Simulation summary

Crystal & Space group & Case & Method & Result \\
\hline
Cs₆Ta₅ReOCl₄F₃₀ & P1, #1 & - & r²SCAN+rVV10 & atomic volume 19.3 Å^3/atom \\
strontium zinc oxide (SrZn₂O₃) & Immm, #71 & - & a thermal average over PBEsol's bands (fitted to HSE06's) & conductivity effective mass of holes from the HSE06 band structure 1.127 m₀ \\
niobium gallium silicide (NbGaSi) & I4₁/amd, #141 & - & r²SCAN & incompressibility 160 GPa \\
Sc6O5 & C2/m & - & GGA-PBEsol & electron-phonon-coupling-weighted log-average phonon energy 31.7 meV; λL (clean limit) 73 nm; intrinsic coherence length ξ0 139 nm; superconducting gap anisotropy on the Fermi surface 34 %; λep⟨(ħω)²⟩ 648 meV² \\
scandium hafnium nitride (Sc₂Hf₅N₇) & I4/mmm, #139 & - & r²SCAN & ΔEf -2.03 eV per atom \\
Mg3ZnO4 & Pm-3m & - & AMSET without the carriers' screening of phonons (r²SCAN's bands fitted to HSE06's, with spin-orbit coupling) & relative contribution of polar optical phonons to electron scattering in the pure crystal at 900 K 99 %; AMSET n-type PF_best/PF_worst at 900 K and the optimal doping for the best axis 1.0; peak n-type thermoelectric power factor S²σ at 900 K along the most favorable axis, from AMSET 2.2 μW/(cm K²); σ (AMSET, ne = 10¹⁹ cm⁻³, T = 900 K) 21 S/cm; electron mobility at n = 10¹⁹ cm⁻³ and 900 K (AMSET) 13 cm²/Vs \\
strontium bismuth oxide (Sr₂Bi₂O₅) & Pnma, #62 & - & HSE & highest zone-centre vibrational wavenumber from HSE06, excluding the LO shift 680 1/cm; IR intensity of the strongest mode (HSE06) 1614 km/mol per formula unit; volume-normalised total infrared band strength at the HSE06 level 32.34 km/mol per Å³; fraction of the total IR intensity in the strongest line (HSE06) 29 %; position of the strongest IR peak (HSE06) 533 1/cm \\
hafnium molybdenum nitride (Hf₅MoN₆) & C2/m, #12 & (1 0 -1) slab & r²SCAN & E_surf 1.49 J/m^2 \\
Hg5Bi2 & R-3m & - & r²SCAN+rVV10 & atomic volume 26.3 Å^3/atom \\
Ti₅GeN₄ & P6₃/mmc, #194 & - & r²SCAN & ρ 5.68 g/cm³; signed distance to the hull of all other phases (positive above) 13 meV/atom; cohesive energy Ec 6.33 eV per atom; DOS at EF 0.45 per eV per atom \\
Mg3TiVN5 & P21 & (101) surface & r²SCAN & E_surf 1.62 J/m^2 \\
RhGa₆ intermetallic & C2/c, #15 & (1 1 -1) slab & r²SCAN & E_surf 0.69 J/m^2 \\
Pa3Rh3Sb4 & Imm2 & - & r²SCAN & atomic volume 23.5 Å^3/atom \\
GaNbO4 & C2/m & - & HSE & magnetic moment per atom 0.00 μB per atom \\
strontium nickel oxide (Sr₃NiO₄) & Pmmm, #47 & - & r²SCAN+U & ΔEf -2.56 eV per atom \\
lanthanum magnesium niobium nitride (LaMg₂NbN₄) & Pnma, #62 & - & r²SCAN & r2SCAN-BTE κl ∥ a at 300 K 2.97 W/(m K); κph(300 K) parallel to b from the Peierls–Boltzmann equation at the r²SCAN level 7.19 W/(m K); c-axis κ_lat at 300 K from first-principles Boltzmann transport (r²SCAN) 5.41 W/(m K); phonon mean free path at which the normalized cumulative κL reaches 0.5 (BTE with r2SCAN, T = 300 K) 50.9 nm; lattice contribution to the thermal conductivity at 300 K (directional average, single isotope per element, r2SCAN + BTE) 5.26 W/(m K); four-phonon contribution to the total scattering rate of heat-carrying phonons at 300 K (BTE, r2SCAN) 5.8 % \\